monoclinic HfO2, defect pair of an interstitial N atom and Ti substituting for Hf, charge 0, spin 1/2, about C1 symmetry, nucleus: O with 1 Ti at 2.04 Å and 2 Hf at 2.04 Å, 2.61 Å from the atom with the most spin / DD-PBE0 on HSE06 geometries (remark: this charge is never the stable one) / ¹⁷O Fermi contact term -7.29 MHz / anisotropic ¹⁷O hyperfine coupling constant b (A∥ = a + 2b) -3.95 MHz / integrated spin magnetization in the atom's Voronoi volume 0.022 electrons